HSE06 run on α-CaF2, Nb at the Ca position (Nb_Ca), using elemental reference phases for the atomic chemical potentials (remark: a hybrid suits this metal reservoir poorly; not checked against measurements) finished: E_f(q = -1, E_F = E_VBM) = 15.82 eV
r²SCAN with HSE06 band edges run on HfZrO4 (P-1), Ag on Hf's site, an ordered alloy, in the growth that favours it most, with chemical potentials relative to the elements of 0 eV for Ag and -9.21 eV for Hf (remark: not checked against measurements) finished: E_f(q = +1, E_F = E_VBM) = 2.97 eV, E_f(q = 0, E_F = E_VBM) = 4.21 eV, E_f(q = -1, E_F = E_VBM) = 5.31 eV, E_f(q = -2, E_F = E_VBM) = 7.54 eV, E_f(q = -3, E_F = E_VBM) = 10.50 eV, midgap formation energy = 2.17 eV
r²SCAN+rVV10 with HSE06 band edges run on ordered Ga0.5Al0.5Sb (P-4m2), interstitial Cu atom (Cu_i), alloy with ordered site occupancies, growth conditions best suited to forming the defect, μ_Cu − μ_Cu(elemental) = -0.11 eV (remark: a lower state may be missing; not checked against measurements) finished: E_f(q = +1, E_F = E_VBM) = 0.88 eV, E_f(q = -1, E_F = E_VBM) = 3.17 eV, midgap formation energy = 1.42 eV
r²SCAN+rVV10 with HSE06 band edges run on antimonselite (Sb2Se3), Br at the Se position (Br_Se), Wyckoff position 4c, coordinated by 3 Sb at an average distance of 2.76 Å, most favourable growth conditions, Δμ_Br = -1.08 eV and Δμ_Se = -0.48 eV relative to the elemental phases (remark: a lower state may be missing; not checked against measurements) finished: E_f(q = +1, E_F = E_VBM) = -0.49 eV, E_f(q = -1, E_F = E_VBM) = 1.89 eV, midgap formation energy = 0.21 eV
r²SCAN+rVV10 with HSE06 band edges run on 2H-WSe2, Pd at the W position (Pd_W), growth conditions chosen to minimise the dopant's formation energy, chemical potentials of -0.55 eV (Pd) and -1.41 eV (W) referenced to the elements (remark: not checked against measurements) finished: E_f(q = +1, E_F = E_VBM) = 2.55 eV, E_f(q = 0, E_F = E_VBM) = 2.79 eV, E_f(q = -1, E_F = E_VBM) = 3.57 eV, E_f(q = -2, E_F = E_VBM) = 4.95 eV, midgap formation energy = 2.79 eV
r²SCAN with HSE06 band edges run on ordered In0.25Al0.75As (P-43m), Te at the As position (Te_As), ordered alloy, at the chemical-potential limit that minimizes the defect formation energy, μ_Te = -0.38 eV and μ_As = -0.2 eV referenced to the elements (remark: not checked against measurements) finished: E_f(q = +1, E_F = E_VBM) = -0.45 eV, E_f(q = -1, E_F = E_VBM) = 3.84 eV, midgap formation energy = 0.63 eV
r²SCAN with HSE06 band edges run on cubic La2O3, Pb at the La position (Pb_La), Wyckoff site 8a, coordination number 6 with O ligands, mean distance 2.45 Å, optimal growth conditions for this dopant, elemental-referenced chemical potentials -1.49 eV (Pb) and -7.53 eV (La) (remark: not checked against measurements) finished: E_f(q = +1, E_F = E_VBM) = -1.08 eV, E_f(q = 0, E_F = E_VBM) = 1.21 eV, E_f(q = -1, E_F = E_VBM) = 2.96 eV, E_f(q = -2, E_F = E_VBM) = 7.46 eV, E_f(q = -3, E_F = E_VBM) = 12.05 eV, midgap formation energy = 0.50 eV
r²SCAN+rVV10 with HSE06 band edges run on BiSbTe3 (P2/m), Mn at the Sb position (Mn_Sb), ordered alloy, at the chemical-potential limit that minimizes the defect formation energy, μ_Mn = -1.18 eV and μ_Sb = -0.21 eV referenced to the elements (remark: an unsure finite-size correction; not checked against measurements) finished: E_f(q = -1, E_F = E_VBM) = 0.45 eV, midgap formation energy = 0.15 eV